Calculated properties

wurtzite GaN with Mg on 8.33% of the cation sites and Hf on 8.33% of the cation sites, (0001) film at -2% biaxial strain, one quasi-random Ga40Mg4Hf4N48 cell; r2SCAN+rVV10; mean BEC of Ga perpendicular to c: 2.63 e; mean BEC of Ga along c: 2.78 e; mean BEC of Mg perpendicular to c: 1.86 e; mean BEC of Mg along c: 2.05 e; mean BEC of Hf perpendicular to c: 3.55 e; mean BEC of Hf along c: 3.87 e
polar orthorhombic (Pca21) Hf₀.₅Zr₀.₅O₂ with Al on 6.25% of the cation sites and compensating vacancies on 1.56% of the O sites, clamped to the polar phase's (001) plane at +3% biaxial strain, in its own lowest orientation, one quasi-random Hf15Zr15Al2O63 cell; r2SCAN+rVV10; mean q_B(Al): 2.59 e; mean q_B(Hf): 2.73 e; mean q_B(Zr): 2.69 e; mean q_B(O): -1.37 e
pentamolybdenum trisilicide (I4/mcm, #140), random distribution of Si on the Mo sublattice, 6.2 per 100 lattice sites, or 10% of the Mo sites, atoms at rest, averaged over directions; LDA + Kubo-Greenwood on PBEsol geometries (remark: not checked against measurements; may be somewhat high, as the method gives the perfect crystal a resistivity too); residual electrical resistivity: 134 uOhm cm; concentration-normalised residual resistivity of the defects: 21 μΩ cm per % of sites
aqueous cleavage of the Si-O bond of Si(C2H5)(OH)2-OSiH3 (a cluster model of a low-k film or a silane's monolayer) by water (helped by H3PO4), 3 further explicit waters, etchant at 1 mol/L, an alternative to the lowest path found, associative path; r2SCAN-D4/SMD//B3LYP-D4 (remark: this method missed its lab check); effective activation Gibbs energy at 25 °C (maximum rise above the lowest preceding minimum, reactants included): 93.8 kJ mol⁻¹
amorphous InGaZnO4 (cooled at 270 K/ps), O atom (bonded to 1 In, 1 Ga and 1 Zn; 3.83 Å from the defect) (the lower in coupling of 2 such) at an O vacancy (charge +2; the missing O was bonded to 2 In and 1 Zn; nearest metals Zn at 2.0 Å, In at 2.5 Å, In at 2.6 Å, Zn at 2.8 Å and Zn at 3.0 Å); HSE06 on r2SCAN geometries (remark: such values missed their lab check; a learned potential made the glass; includes a lasting rearrangement of the glass; the sign means little, as η is near 1); ¹⁷O quadrupole coupling C_Q (eQV_zz/h): 4.77 MHz
(110) slab in vacuum with 6 cation layers cleaved from bulk α-PbO₂-type TiO₂ (space group Pbcn), indexed on a 4.5 × 5.5 × 4.9 Å cell, bare; PBEsol on r2SCAN+rVV10 geometries (remark: not checked against measurements; these methods wrongly put other TiO2 phases below rutile); ΔE vs. bulk rutile (P42/mnm): 165.4 meV per cation; bulk transformation energy from rutile (P42/mnm) to the polymorph from which the slab was cut: -23.0 meV per cation
Ge(100)-(2×1), with one H on each dimer atom, GeCl4 adsorbed, 1.28 nm² cell, gas at 10 Pa; transition-state theory on r2SCAN+rVV10 (remark: not checked against measurements); log10(θ) at adsorption-desorption equilibrium for the intact molecule, 250 °C, reactions ignored: -9.1
CuI(110) surface, reaction Cu(py)* + I* → Cu vacancy + CuI(py)(g) (py = pyridine) at a top Cu atom (originally bonded to 3 I), 1.52 nm² cell; RPBE//r2SCAN+rVV10 (remark: not checked against measurements; includes a rearrangement of the surface; the vacancy's form may be peculiar to r2SCAN+rVV10); ΔE_des of the etch product: 0.34 eV
monoclinic gallium oxide, lithium-on-gallium substitution (Li_Ga), on the Ga site with 4 O neighbours at a mean 1.84 Å, net spin 3 μB at charge +1 and 2 μB at charge 0, in a metastable form at charge 0; HSE06 (remark: the spin is unsure); (0/+) defect level above the top of the valence band: 1.10 eV; (0/+) defect level below the bottom of the conduction band: 3.11 eV
the reaction cyclo[CH(SiCl3)CHCHCHCH]* → (Cp)* + SiCl3* on Si-terminated hexagonal MoSi2(10-11); optB88-vdW//rev-vdW-DF2 (remark: the same calculation in rev-vdW-DF2 missed its lab check); forward activation barrier from the adsorbed reactant: 1.82 eV; E_TS relative to the gas-phase reactant: 0.38 eV
ditantalum nitride (P3̄m1, #164), random distribution of Si on the Ta sublattice, 12.1 per 100 lattice sites, or 18% of the Ta sites, atoms at rest, averaged over directions; r2SCAN + Kubo-Greenwood on PBEsol geometries (remark: not checked against measurements; the lattice partly rebuilt itself on relaxing; a cell changed shape, which a film might not allow); residual electrical resistivity: 125 uOhm cm; concentration-normalised residual resistivity of the defects: 10 μΩ cm per % of sites
SiO₂(101) (α-cristobalite, 4.9 single silanols/nm²), band of the Si-O stretch of OH bonded to Hf and Si (mixed with the motion of the slab's own bonds; one mode per cell) at the reacting site before the step O-HfCl3* + H2S → O-HfCl2(SH)* + HCl (earlier: HfCl4 binds at O-H and loses Cl as HCl), 1.6 nm² cell; PBEsol (remark: such values missed their lab check in r2SCAN+rVV10; less sure, as it couples to atoms that were held); ω_harm: 809 cm^-1
gas-phase dissociative ionization e⁻ + SiMe3(OH) → SiMe2(OH) + CH3⁺ + 2 e⁻; CCSD(T)//ωB97X-D3(BJ) (remark: not checked against measurements); thermodynamic threshold energy at 0 K: 13.79 eV
amorphous oxide of Ga and Zn in the atomic ratio 1:2, O atom (bonded to 1 Ga and 2 Zn at 1.80 to 2.02 Å), defect-free, quenched sample 2; r2SCAN (remark: such values missed their lab check; a learned potential made the glass); ¹⁷O quadrupole coupling C_Q (eQV_zz/h): 5.03 MHz; electric field gradient asymmetry parameter: 0.35
F-covered monoclinic ZrO₂(1̄11), 18.0 F atoms/nm², reaction Zr* + 4 F* + 4 SiBr4(g) → Zr vacancy + ZrBr4(g) + 4 SiFBr3(g) at a top Zr atom (originally bonded to already come out onto the surface, 6.4 Å from its site, and has 6 F), in a rebuilt form of the surface, 1.33 nm² cell; HSE06-D3(BJ)//r2SCAN+rVV10 (remark: r2SCAN+rVV10 missed its lab check on which materials etch; the surface has many rebuilt forms, and lower ones may exist; the surface is metastable, as it has a lower form); net reaction energy per atom removed: 1.25 eV
the gas-phase dissociation CH2FCH2F⁻ (in loosely held pieces) → CH2FCH2⁻ (as loosely held pieces) + F, parent molecule: 1,2-difluoroethane; ωB97M-V//ωB97X-D3(BJ) (remark: not checked against measurements; the ion is at best metastable; a dipole-bound anion wouldn't show in this basis); 0 K dissociation energy: 2.25 eV
gaseous BCl3(thf), name: trichloro(tetrahydrofuran)boron; ωB97M-V without VV10//ωB97X-D3(BJ); electric dipole moment: 7.17 D
bare CoSi2(111), ending in a Si-Co-Si trilayer, N atom (bonded to 2 C and Si, and to Si of the surface; one of 2 alike) of intact adsorbed SiH(NMe2)3, coverage 0.91 per nm²; r2SCAN on r2SCAN+rVV10 geometries (remark: at best metastable, as a reacted form is lower); ground-state Bader charge of N: -1.58 e
reaction Ru(cymene)(chd)* → Ru(cyclo[C(CH(CH3)2)CHCHC(CH2)CHCH])(chd)* + H* on Ru(0001) precovered with 5.7 NH per nm², 1.59 nm² cell, chd: 1,3-cyclohexadiene, cymene: p-cymene; r2SCAN+rVV10//rev-vdW-DF2 (remark: the same calculation in rev-vdW-DF2 missed its lab check on clean surfaces' barriers; any barrier to entering the layer is left out); E_TS relative to the gas-phase reactant: -0.87 eV
amorphous HfO₂ with 6.7×10¹⁴ OH/cm², reaction [C6H6N]* + Hf(MeCp)2Me(OMe) → Me* + [C6H6N]Hf(MeCp)2(OMe) (Hf(MeCp)2Me(OMe) = methoxo(methyl)bis(methylcyclopentadienyl)hafnium) at a full inhibitor layer of aniline (bound by aniline + OH* → C6H6N* + H2O; 4.2 per nm²), 1.19 nm² cell, gas at 10 Pa; transition-state theory on rev-vdW-DF2//r2SCAN+rVV10 (remark: not checked against measurements; a higher saddle may lie on the way; from a constrained structure, not a true saddle; one patch of a glass that a learned potential made; with estimated vibrations); common logarithm of the net per-site reaction rate in s⁻¹ at 150 °C, competition from other reactions ignored: -28.7; common logarithm of the net per-site reaction rate in s⁻¹ at 250 °C, competition from other reactions ignored: -24.0; common logarithm of the net per-site reaction rate in s⁻¹ at 350 °C, competition from other reactions ignored: -20.8
attack of HF₂⁻ in water that breaks the Si-Si bond of Si(OSiH₃)(SiH₃)₂-SiH₃ (a model cluster for native-oxide-covered silicon), 3 further explicit waters, etchant at 1 mol/L, direct path with no adduct; PBE0-D3(BJ)/SMD//B3LYP-D4 (remark: this method missed its lab check; in ωB97M-V/SMD it lies below a neighboring minimum, so is no barrier from that side); free energy at 25 °C of the second activated complex (2 hydrogen transfers) relative to the sum of the individual reactant free energies: 87.9 kJ mol⁻¹
dissociative electron capture by gaseous ZrF(OH)₃ to give Zr(OH)₃ + F⁻; CCSD(T)//ωB97X-D3(BJ) (remark: not checked against measurements); thermodynamic threshold energy at 0 K: 3.36 eV
Si(110) with hydrogen termination, reaction Ga(CH3)3(g) + H* → Ga(CH3)2* + CH4(g) (exchange with a surface group; the two bonds swap partners) at a surface Si atom, 1.25 nm² cell; transition-state theory on HSE06-D3(BJ)//r2SCAN+rVV10 (remark: not checked against measurements); log10 of the gas-surface reaction rate per available site (s⁻¹) at a reactant partial pressure of 1 Torr and 400 °C: -6.3; log10 of the gas-surface reaction rate per available site (s⁻¹) at a reactant partial pressure of 1 Torr and 600 °C: -4.8; log10 of the gas-surface reaction rate per available site (s⁻¹) at a reactant partial pressure of 1 Torr and 800 °C: -3.7; log10 of the gas-surface reaction rate per available site (s⁻¹) at a reactant partial pressure of 1 Torr and 1000 °C: -3.0; log_10 k(400 °C) for barrier crossing by the adsorbed reactant (k in s⁻¹): 2.2; log_10 k(600 °C) for barrier crossing by the adsorbed reactant (k in s⁻¹): 4.5
third intermediate in the aqueous cleavage of the Ta-O bond of TaO(OH)2-OTaO(OH)2 (a cluster model of Ta2O5) by two HF, 3 further explicit waters, etchant at 1 mol/L, its parts already together, a path on which the metal first binds the new group; at this point: with the bond whole and a new group other than water on the metal; B3LYP-D4/C-PCM; length of the Ta–O bond to the leaving group: 1.919 angstrom
O vacancy with added H near the interface of amorphous HfO2 on monolayer WSe2, 2.0 Å into the amorphous HfO2 from interface 1; HSE06+D3(BJ) (remark: one site in one model; not checked against measurements); energy required to remove the H atom to a free neutral atom at fixed defect charge +1: 3.81 eV
overlayer of Br atoms on TiSi(210) (Si termination, b < c < a), 0.97 nm² cell; RPBE//rev-vdW-DF2 (remark: not checked against measurements; at best metastable in rev-vdW-DF2; lies above a mixture of thinner and denser layers in rev-vdW-DF2); mean formation energy per adsorbate at 11.3 per nm², against Br₂(g): -0.46 eV
β-Si₃N₄(0001) with NH₂ and NH coverages of 6.0 and 6.0 nm⁻², band of the antisymmetric N-H stretch of weakly hydrogen-bonded NH2 bonded to Si (4 modes per cell) at the reacting site before the step N-MoF5* + NH3 → N-MoF4(NH2)* + HF (earlier: MoF6 binds at N-H and loses F as HF; one surface proton had also moved), 1.5 nm² cell; rev-vdW-DF2; avg. bond length (stretching bonds): 1.019 angstrom
Si vacancy (V_Si) near the interface of a coherent Si₀.₅Ge₀.₅ film on Si(001), 2.1 Å into the Si0.5Ge0.5 from interface 1, at a site bonded to 2 Ge + 2 Si; HSE06 (remark: one site in one model; a nearby site is lower; a lower state of another sort isn't counted; this method missed its lab check); ε(0/-1) − E_VBM, Si₀.₅Ge₀.₅: 0.32 eV; E_c − E(0/-1), Si₀.₅Ge₀.₅: 0.42 eV; ε(0/-1) − E_VBM, Si: 0.83 eV; E_CBM(Si) − ε(0/-1): 0.30 eV
splitting of chemisorbed Al(C₂H₅)₃F into adsorbed Al(C₂H₅)₃ and a fluorine adatom on Al-terminated RuAl(100); rev-vdW-DF2 (remark: this method missed its lab check; only an estimate, as no saddle converged); forward activation barrier from the adsorbed reactant: 0.46 eV
zinc oxide, hydrogen–nitrogen defect pair (Hᵢ–N_O), charge +1, spin 1/2, about Cs symmetry; HSE06; integrated spin density summed over all H sites: 0.05 electrons; integrated spin density summed over all N sites: 0.72 electrons; integrated spin density summed over all O sites: 0.16 electrons; integrated spin density summed over all Zn sites: 0.06 electrons
one Mn atom on free-standing monolayer 1H-TaS2 with O in place of one S of the upper face, where it lands from above, in a periodic sheet of 48 atoms; rev-vdW-DF2; work function on the side with the atom: 5.63 eV
rhodium (Fm3̄m, #225), under a constant hydrostatic tension of 2 GPa, in tension along [111], other stresses relaxed, stress and strain counted from the hydrostatic state; RPBE (remark: not checked against measurements; in r2SCAN an instability sets in before the peak); ideal tensile strength (first maximum of the true stress): 32.6 GPa; engineering strain at the peak of the tensile stress–strain curve: 20 %